Calculated properties

Crystal; Symmetry; System; Theory; Remark; Result
Cu4In3Ni4Pd; P3m1; at 6 GPa; r2SCAN; -; volume 13.1 Å³ per atom
PdSBr; C2/m; -; r2SCAN+rVV10; -; "shortest distance from Br to its first shell of neighbours 2.504 Å; longest distance from Br to its first shell of neighbours 2.504 Å"
Ag2Al9Cu4; C2/m; -; PET-MAD-S 1.6 (machine-learned potential); -; "shear modulus (Hill average) 38.36 GPa; Young's modulus (Hill average) 101.8 GPa; energy relative to the C2 order 2.510 meV/atom; Poisson's ratio (Hill average) 0.327; longitudinal speed of sound in a polycrystal 5.278 km/s; transverse speed of sound in a polycrystal 2.677 km/s"
Mg2S3Ta; P-3m1; -; r2SCAN; -; "density of states within about 0.2 eV of the Fermi level 0.250 states/eV per atom; shear modulus (Hill average) 59.01 GPa; Young's modulus (Hill average) 150.0 GPa; elastic constant C11 180.6 GPa; elastic constant C12 59.17 GPa; elastic constant C13 83.44 GPa"
CuMn2NbO6; R3; -; PBEsol+U; -; net moment 0.20 μB per atom
Al2InN7Sc4; R-3m; at 1.5 GPa; PBEsol; -; volume 10.5 Å³ per atom
Hf3SSeTe4; P3m1; at 2 GPa; LDA; -; density of states within about 0.2 eV of the Fermi level 0.250 states/eV per atom
SZr3; P6322; -; r2SCAN+rVV10; -; energy of formation -0.91 eV per atom
AsS2; P-3m1; -; LDA; -; "density of states within about 0.2 eV of the Fermi level 0.425 states/eV per atom; mean Fermi velocity 5.262 10⁵ m/s"
AsBi3Ga4; P-43m; -; PET-MAD-S 1.6 (machine-learned potential); -; energy of formation -0.09 eV per atom
Co6TaW; I4mm; -; SevenNet-0 (machine-learned potential); -; "shear modulus (Hill average) 67.15 GPa; Young's modulus (Hill average) 185.6 GPa; elastic constant C11 313.4 GPa; elastic constant C12 243.3 GPa; elastic constant C13 230.9 GPa; elastic constant C33 314.6 GPa"
BaCo4O8Sr; P-31m; -; PET-OMat-S (machine-learned potential); not the ground state; "shear modulus (Hill average) 15.73 GPa; Young's modulus (Hill average) 44.26 GPa; elastic constant C11 103.1 GPa; elastic constant C12 91.31 GPa; elastic constant C13 52.81 GPa; elastic constant C33 116.0 GPa"